Relaxed structures from a DFT study of B on Si's site at the Si core of the 90° Shockley partial in SiC (F-43m)

They can include metastable forms and reference structures, such as a clean host or a free molecule. Learned potentials proposed many of the starting structures, and made any amorphous part.

The defect in the dipole's cell (BC288Si287, charge +2, net moment 1 μB), relaxed in r2SCAN:
576
Lattice="15.0888 -15.1411 0.0158 16.9147 15.1411 -0.0209 0 0 12.3218" pbc="T T T"
C 15.713 -12.925 0.014
Si 17.457 -12.28 0.018
C 12.055 -10.415 0.012
C 17.395 -10.395 0.011
Si 13.835 -9.777 0.011
C 8.443 -7.884 0.018
C 13.822 -7.88 0.006
C 20.927 -5.38 0.003
Si 22.701 -4.787 0.019
Si 6.608 -4.696 0.014
C 22.753 -2.903 0.02
C 27.849 -2.919 0.006
C 6.548 -2.788 0.012
Si 2.881 -2.198 0.017
C 2.632 -0.307 0.041
Si 0.815 0.324 0.009
Si 6.061 0.393 0.042
C 27.27 2.156 0.006
C 5.878 2.267 -0.001
Si 29.045 2.828 -0.004
C 12.844 4.736 -0.004
C 18.15 4.734 -0.004
C 23.548 4.68 0.028
Si 25.351 5.326 0.005
Si 14.621 5.367 -0.004
Si 19.95 5.354 0.002
C 9.343 7.231 -0.005
C 14.629 7.245 0.002
C 19.968 7.255 0.001
Si 11.105 7.849 0.015
Si 16.399 7.884 -0.003
Si 21.758 7.886 0.008
C 11.083 9.71 0.044
C 16.365 9.772 -0.005
C 21.739 9.795 -0.001
Si 12.829 10.353 0.003
Si 18.13 10.407 -0.006
C 18.039 12.299 -0.012
Si 14.474 12.906 -0.017
Si 23.543 2.753 0.063
Si 24.525 -2.325 0.168
C 25.057 -0.502 0.605
C 26.592 -0.495 1.316
C 11.559 -0.211 1.385
Si 8.545 0.525 1.399
C 13.056 -12.936 1.549
C 20.031 -10.361 1.537
C 11.13 -7.888 1.549
C 16.491 -7.882 1.545
C 21.776 -7.88 1.538
Si 12.928 -7.254 1.547
Si 23.548 -7.295 1.546
Si 18.26 -7.247 1.544
C 18.291 -5.367 1.54
C 12.964 -5.348 1.542
Si 20.067 -4.751 1.542
Si 9.366 -4.679 1.515
Si 14.771 -4.73 1.54
C 20.147 -2.868 1.534
C 14.874 -2.836 1.537
C 9.404 -2.747 1.463
Si 21.924 -2.273 1.549
Si 16.694 -2.206 1.531
Si 11.296 -2.13 1.474
C 22.168 -0.383 1.484
C 16.924 -0.319 1.515
Si 18.756 0.312 1.492
Si 30.178 0.311 1.514
Si 13.441 0.355 1.503
C 3.265 2.233 1.542
C 13.629 2.226 1.528
C 18.953 2.199 1.522
C 8.431 2.315 1.496
Si 20.793 2.803 1.529
Si 4.976 2.918 1.531
Si 10.227 2.887 1.511
Si 15.42 2.854 1.529
C 10.217 4.744 1.521
C 15.488 4.736 1.535
C 20.844 4.708 1.54
C 26.244 4.664 1.54
Si 6.692 5.412 1.512
Si 11.984 5.369 1.537
Si 17.273 5.369 1.535
C 17.289 7.259 1.538
C 22.667 7.25 1.55
Si 13.746 7.868 1.543
Si 19.072 7.89 1.539
C 13.715 9.744 1.546
C 19.045 9.789 1.536
Si 15.464 10.393 1.535
Si 20.825 10.428 1.538
C 15.376 12.279 1.525
Si 17.114 12.929 1.527
C 16.899 14.821 1.524
Si 14.814 -12.294 1.554
C 14.739 -10.404 1.551
Si 11.131 -9.807 1.554
Si 16.503 -9.768 1.551
Si 7.543 -7.24 1.56
C 23.544 -5.449 1.555
C 7.55 -5.302 1.55
Si 25.294 -4.84 1.622
C 3.837 -2.809 1.561
Si 26.967 -2.331 1.553
Si 5.62 -2.151 1.574
C 5.362 -0.253 1.625
Si 3.48 0.351 1.573
Si 26.269 2.724 1.552
Si 22.653 5.324 1.567
C 11.985 7.23 1.551
C 25.265 -2.998 1.712
C 24.383 2.105 1.655
Si 23.919 0.23 1.866
Si 8.589 -2.144 3.039
C 9.09 -0.291 2.955
C 19.538 -0.336 3.049
C 29.284 -0.337 3.014
Si 21.337 0.267 3.014
Si 27.404 0.263 2.963
Si 10.861 0.377 3.028
C 7.578 4.812 3.049
C 15.719 -12.925 3.095
Si 17.462 -12.281 3.1
C 12.051 -10.423 3.091
C 17.396 -10.399 3.092
Si 13.833 -9.781 3.09
Si 19.145 -9.752 3.087
C 8.442 -7.887 3.098
C 13.822 -7.884 3.086
C 19.132 -7.885 3.084
Si 15.606 -7.254 3.084
Si 20.894 -7.269 3.08
Si 10.237 -7.239 3.086
C 15.643 -5.363 3.079
C 20.904 -5.415 3.082
C 10.256 -5.306 3.073
Si 22.671 -4.846 3.088
Si 6.652 -4.654 3.097
Si 12.073 -4.695 3.07
Si 17.43 -4.734 3.079
C 22.676 -3.022 3.085
C 27.852 -2.905 3.101
C 12.141 -2.773 3.058
C 17.53 -2.847 3.073
C 6.652 -2.673 3.1
Si 2.875 -2.199 3.095
Si 14.006 -2.194 3.068
Si 19.324 -2.224 3.072
C 2.646 -0.305 3.101
C 14.227 -0.306 3.062
Si 0.828 0.326 3.078
Si 16.08 0.329 3.057
C 11.013 2.242 3.066
C 16.27 2.212 3.066
C 21.654 2.155 3.092
C 27.245 2.162 3.065
C 5.822 2.359 3.083
Si 18.082 2.841 3.065
Si 29.033 2.818 3.063
Si 12.791 2.865 3.069
Si 7.564 2.979 3.053
C 12.843 4.736 3.078
C 18.153 4.734 3.073
C 23.544 4.679 3.128
Si 25.351 5.322 3.087
Si 9.347 5.39 3.063
Si 14.619 5.367 3.076
Si 19.955 5.356 3.079
C 9.343 7.24 3.074
C 14.629 7.244 3.081
C 19.976 7.263 3.079
Si 11.11 7.845 3.097
Si 16.398 7.884 3.078
Si 21.771 7.899 3.086
C 11.093 9.695 3.125
C 16.364 9.771 3.076
C 21.764 9.828 3.078
Si 12.829 10.357 3.092
Si 18.128 10.406 3.075
C 18.035 12.298 3.067
Si 14.469 12.916 3.056
Si 6.008 0.517 3.23
Si 23.532 2.754 3.184
Si 24.358 -2.349 3.264
C 23.843 -0.515 3.729
Si 8.114 0.529 4.299
C 22.301 -0.504 4.4
C 26.736 -0.382 4.548
C 13.042 -12.939 4.625
Si 14.808 -12.298 4.633
C 14.735 -10.407 4.632
C 20.03 -10.358 4.638
Si 11.149 -9.784 4.631
Si 16.501 -9.77 4.631
C 11.139 -7.874 4.625
C 16.488 -7.885 4.626
C 21.779 -7.877 4.622
Si 18.257 -7.251 4.623
Si 23.55 -7.285 4.633
Si 7.543 -7.242 4.639
Si 12.932 -7.244 4.622
C 18.286 -5.374 4.62
C 23.548 -5.433 4.64
C 7.551 -5.305 4.637
C 12.964 -5.339 4.612
Si 20.06 -4.765 4.62
Si 9.365 -4.681 4.627
Si 14.771 -4.727 4.615
C 20.133 -2.893 4.616
C 3.819 -2.829 4.63
C 14.87 -2.833 4.607
C 9.404 -2.743 4.628
Si 21.907 -2.331 4.607
Si 26.962 -2.273 4.631
Si 5.586 -2.157 4.639
Si 11.29 -2.164 4.631
Si 16.689 -2.204 4.608
C 11.562 -0.271 4.64
C 16.907 -0.317 4.6
Si 13.437 0.348 4.621
Si 18.729 0.316 4.591
Si 30.156 0.309 4.573
C 3.259 2.232 4.632
C 13.627 2.223 4.611
C 18.939 2.204 4.609
C 8.436 2.33 4.567
Si 20.772 2.817 4.616
Si 26.34 2.804 4.638
Si 4.972 2.923 4.634
Si 10.19 2.918 4.592
Si 15.423 2.852 4.609
C 15.489 4.735 4.615
C 20.836 4.718 4.624
C 26.279 4.709 4.623
C 10.215 4.769 4.606
Si 22.646 5.336 4.648
Si 6.695 5.413 4.603
Si 11.985 5.377 4.619
Si 17.275 5.367 4.615
C 11.988 7.236 4.634
C 17.289 7.256 4.617
C 22.664 7.256 4.631
Si 13.75 7.87 4.623
Si 19.071 7.886 4.619
C 13.719 9.741 4.625
C 19.041 9.781 4.614
Si 15.466 10.397 4.615
Si 20.818 10.418 4.617
C 15.376 12.286 4.603
Si 17.115 12.932 4.605
C 16.899 14.825 4.59
Si 25.304 -4.827 4.68
C 25.28 -2.976 4.737
C 5.201 -0.283 4.705
Si 3.429 0.343 4.662
C 24.557 2.139 4.74
Si 24.989 0.256 4.952
C 7.895 -0.283 6.012
Si 21.509 0.259 6.042
Si 8.339 -2.163 6.114
Si 19.333 -2.22 6.146
C 14.269 -0.312 6.145
C 19.62 -0.338 6.092
C 29.367 -0.34 6.129
Si 16.084 0.327 6.14
Si 27.569 0.262 6.082
C 16.269 2.212 6.149
C 21.685 2.156 6.133
C 11.048 2.335 6.148
Si 18.078 2.844 6.149
Si 7.584 2.95 6.118
C 7.58 4.794 6.136
Si 9.345 5.394 6.147
C 18.039 12.3 6.149
Si 14.475 12.908 6.144
C 15.713 -12.925 6.176
Si 17.456 -12.28 6.181
C 12.055 -10.414 6.173
C 17.396 -10.395 6.173
Si 13.834 -9.775 6.172
Si 19.144 -9.736 6.17
C 8.442 -7.884 6.179
C 13.82 -7.876 6.166
C 19.137 -7.866 6.165
Si 15.605 -7.251 6.165
Si 10.24 -7.247 6.167
Si 20.906 -7.249 6.163
C 15.64 -5.358 6.159
C 20.928 -5.38 6.164
C 10.27 -5.33 6.155
Si 22.703 -4.788 6.18
Si 6.605 -4.702 6.176
Si 12.086 -4.716 6.158
Si 17.43 -4.731 6.158
C 22.754 -2.904 6.181
C 27.849 -2.917 6.167
C 6.539 -2.798 6.174
C 12.182 -2.816 6.151
C 17.53 -2.841 6.151
Si 2.881 -2.197 6.179
Si 14.026 -2.2 6.151
C 2.633 -0.307 6.203
Si 0.816 0.324 6.171
Si 6.053 0.384 6.21
Si 10.968 0.509 6.228
C 27.27 2.157 6.167
C 5.877 2.264 6.16
Si 23.543 2.753 6.224
Si 29.045 2.829 6.157
Si 12.825 2.904 6.151
C 18.15 4.734 6.157
C 23.547 4.68 6.189
C 12.859 4.761 6.159
Si 25.351 5.326 6.166
Si 14.63 5.38 6.158
Si 19.95 5.354 6.163
C 9.342 7.241 6.156
C 14.635 7.254 6.163
C 19.967 7.254 6.162
Si 11.107 7.855 6.177
Si 16.402 7.889 6.158
Si 21.757 7.884 6.168
C 11.084 9.714 6.205
C 16.366 9.775 6.156
C 21.736 9.791 6.16
Si 12.831 10.356 6.164
Si 18.131 10.409 6.155
Si 24.525 -2.325 6.329
C 25.057 -0.502 6.766
Si 8.751 0.523 7.439
C 26.592 -0.495 7.477
C 9.41 -2.738 7.625
C 22.167 -0.383 7.644
C 8.444 2.321 7.649
C 13.056 -12.935 7.71
Si 14.815 -12.293 7.716
C 14.739 -10.403 7.712
C 20.032 -10.364 7.699
Si 11.131 -9.807 7.715
Si 16.503 -9.767 7.712
C 11.13 -7.886 7.71
C 16.49 -7.881 7.705
C 21.777 -7.88 7.7
Si 12.927 -7.251 7.709
Si 23.549 -7.294 7.711
Si 7.544 -7.239 7.722
Si 18.26 -7.246 7.704
C 18.29 -5.366 7.7
C 23.545 -5.449 7.718
C 7.551 -5.3 7.712
C 12.961 -5.343 7.706
Si 20.066 -4.751 7.703
Si 9.367 -4.676 7.677
Si 14.77 -4.728 7.701
C 20.146 -2.868 7.694
C 3.836 -2.811 7.722
C 14.871 -2.833 7.697
Si 21.924 -2.274 7.709
Si 26.968 -2.33 7.715
Si 5.618 -2.151 7.739
Si 11.318 -2.167 7.681
Si 16.692 -2.204 7.691
C 11.691 -0.291 7.73
C 16.923 -0.317 7.674
Si 3.484 0.349 7.737
Si 13.488 0.346 7.693
Si 18.756 0.312 7.65
Si 30.179 0.312 7.676
C 3.265 2.231 7.704
C 13.637 2.225 7.69
C 18.954 2.2 7.682
Si 26.269 2.724 7.713
Si 20.793 2.804 7.69
Si 4.979 2.913 7.693
Si 15.426 2.856 7.692
Si 10.203 2.951 7.696
C 15.492 4.738 7.697
C 20.844 4.709 7.701
C 26.244 4.665 7.701
C 10.218 4.789 7.697
Si 22.653 5.325 7.728
Si 6.694 5.412 7.675
Si 11.99 5.385 7.702
Si 17.276 5.371 7.697
C 11.989 7.242 7.713
C 17.291 7.26 7.699
C 22.667 7.251 7.711
Si 13.75 7.875 7.705
Si 19.073 7.891 7.7
C 13.717 9.749 7.707
C 19.045 9.788 7.698
Si 15.466 10.396 7.697
Si 20.825 10.428 7.699
C 15.377 12.281 7.686
Si 17.115 12.93 7.688
C 16.901 14.822 7.687
Si 25.294 -4.838 7.784
C 5.359 -0.257 7.794
C 24.382 2.105 7.816
C 25.265 -2.997 7.874
Si 23.918 0.23 8.027
C 9.117 -0.282 9.108
Si 27.404 0.263 9.124
Si 19.146 -9.753 9.247
C 13.822 -7.884 9.246
C 19.131 -7.885 9.244
Si 15.606 -7.254 9.245
Si 20.894 -7.269 9.242
Si 10.237 -7.237 9.248
C 15.643 -5.363 9.24
C 20.903 -5.415 9.243
C 10.258 -5.303 9.236
Si 12.077 -4.698 9.248
Si 17.43 -4.733 9.239
C 22.676 -3.021 9.246
C 17.53 -2.845 9.233
Si 14.018 -2.194 9.239
Si 19.324 -2.223 9.232
Si 8.601 -2.122 9.204
C 14.269 -0.308 9.246
C 19.538 -0.335 9.209
C 29.284 -0.337 9.174
Si 0.831 0.325 9.241
Si 16.098 0.329 9.229
Si 21.337 0.268 9.174
C 11.018 2.241 9.216
C 16.277 2.213 9.229
C 27.245 2.162 9.226
C 5.829 2.35 9.243
Si 18.085 2.843 9.227
Si 29.033 2.818 9.224
Si 12.794 2.865 9.231
Si 7.572 2.967 9.2
C 12.846 4.736 9.238
C 18.155 4.735 9.235
C 7.58 4.807 9.21
Si 25.352 5.323 9.249
Si 9.347 5.393 9.241
Si 14.62 5.368 9.237
Si 19.956 5.357 9.241
C 9.342 7.243 9.245
C 14.63 7.245 9.242
C 19.977 7.264 9.24
Si 16.398 7.884 9.239
Si 21.772 7.901 9.247
C 16.364 9.771 9.237
C 21.767 9.829 9.239
Si 18.128 10.407 9.236
C 18.036 12.298 9.229
Si 14.469 12.916 9.218
C 15.72 -12.925 9.256
Si 17.464 -12.282 9.261
C 12.051 -10.422 9.252
C 17.396 -10.4 9.252
Si 13.832 -9.781 9.25
C 8.442 -7.885 9.259
Si 22.671 -4.846 9.25
Si 6.655 -4.648 9.259
C 27.852 -2.905 9.262
C 12.154 -2.783 9.254
C 6.657 -2.67 9.261
Si 2.876 -2.2 9.256
C 2.648 -0.306 9.265
Si 10.884 0.368 9.29
C 21.654 2.155 9.253
Si 23.532 2.754 9.345
C 23.545 4.68 9.289
Si 11.11 7.847 9.261
C 11.093 9.696 9.288
Si 12.83 10.358 9.253
Si 24.357 -2.349 9.426
Si 6.032 0.507 9.392
C 23.842 -0.515 9.89
Si 8.14 0.532 10.45
C 22.301 -0.504 10.561
C 26.736 -0.382 10.709
Si 30.156 0.309 10.734
C 8.438 2.331 10.723
C 13.041 -12.939 10.786
Si 14.808 -12.299 10.793
C 14.735 -10.408 10.792
C 20.031 -10.36 10.797
Si 11.149 -9.784 10.792
Si 16.501 -9.771 10.791
C 11.14 -7.874 10.786
C 16.487 -7.885 10.786
C 21.779 -7.878 10.784
Si 18.256 -7.251 10.783
Si 23.549 -7.285 10.798
Si 7.545 -7.238 10.8
Si 12.934 -7.248 10.785
C 18.286 -5.373 10.781
C 23.546 -5.433 10.803
C 7.554 -5.3 10.798
C 12.969 -5.347 10.779
Si 20.06 -4.764 10.78
Si 25.303 -4.827 10.842
Si 9.369 -4.672 10.79
Si 14.774 -4.729 10.779
C 20.133 -2.892 10.776
C 3.822 -2.828 10.791
C 14.878 -2.836 10.774
C 9.412 -2.734 10.794
Si 21.906 -2.33 10.768
Si 26.962 -2.274 10.792
Si 5.591 -2.156 10.799
Si 16.695 -2.204 10.773
Si 11.302 -2.126 10.826
C 16.921 -0.317 10.769
Si 3.438 0.341 10.824
Si 13.45 0.349 10.791
Si 18.735 0.316 10.755
C 3.262 2.23 10.793
C 13.634 2.224 10.771
C 18.942 2.205 10.772
Si 20.773 2.818 10.778
Si 26.34 2.804 10.799
Si 4.975 2.92 10.788
Si 10.206 2.867 10.768
Si 15.424 2.853 10.77
C 10.221 4.738 10.777
C 15.489 4.735 10.776
C 20.837 4.719 10.786
C 26.279 4.709 10.784
Si 22.647 5.337 10.809
Si 6.695 5.409 10.761
Si 11.981 5.367 10.78
Si 17.275 5.367 10.776
C 11.987 7.229 10.796
C 17.289 7.256 10.778
C 22.665 7.259 10.792
Si 13.748 7.866 10.784
Si 19.071 7.886 10.78
C 13.718 9.739 10.786
C 19.042 9.782 10.776
Si 15.465 10.395 10.776
Si 20.82 10.42 10.778
C 15.375 12.285 10.764
Si 17.115 12.931 10.766
C 16.899 14.824 10.751
C 25.28 -2.977 10.898
C 5.214 -0.283 10.871
C 11.573 -0.215 10.921
C 24.557 2.14 10.901
Si 24.988 0.256 11.113
C 7.992 -0.263 12.196
Si 21.51 0.259 12.204
Si 27.569 0.262 12.243
Si 19.143 -9.736 12.328
C 19.137 -7.866 12.325
Si 15.606 -7.253 12.326
Si 10.241 -7.247 12.327
Si 20.905 -7.249 12.323
C 15.643 -5.361 12.322
C 10.272 -5.33 12.316
Si 12.089 -4.717 12.32
Si 17.431 -4.732 12.32
C 12.192 -2.822 12.314
C 17.534 -2.843 12.314
Si 8.355 -2.16 12.279
Si 14.031 -2.2 12.315
Si 19.335 -2.221 12.308
C 14.28 -0.313 12.312
C 19.624 -0.338 12.256
C 29.366 -0.341 12.29
Si 16.087 0.324 12.306
B 11.253 0.553 12.306
C 11.044 2.151 12.303
C 16.269 2.211 12.312
C 21.686 2.156 12.295
Si 18.077 2.844 12.31
Si 12.803 2.871 12.308
Si 7.584 2.95 12.265
C 7.58 4.791 12.297
Si 9.348 5.379 12.305
